DFT results

crystal, system, theory, remark, sublimation energy excluding zero-point and thermal contributions [kJ mol⁻¹], estimated sublimation enthalpy ΔH_sub at 298 K (static ΔE_sub − 2RT) [kJ mol⁻¹], ΔE_disp (D4 part of the static sublimation energy) [kJ mol⁻¹]
"sublimation Al2(C5H9O2)2(C4H9)4(s) → Al2(C5H9O2)2(C4H9)4(g) (C5H9O2 has SMILES [O-]CC1CCCO1, C4H9 has SMILES [CH2-]C(C)C)", "molecular crystal, space group P-1, 1 formula unit per primitive cell", r2SCAN-D4//rev-vdW-DF2, the same calculation in rev-vdW-DF2 missed its lab check on differences between like compounds, 162.4, 157.4, 104.0